Simulation summary

WTiSe₃Te [P3m1, trigonal], -4.5% biaxial strain in the (0001) plane, other dimensions held; r2SCAN-L; near-Fermi-level density of states (DOS, window half-width ≈ 0.4 eV): 0.433 states/eV per atom
Na2LiGaI4 [I4/mmm]; HISS+SOC; calculated lowest direct band-gap energy E_dir: 2.759 eV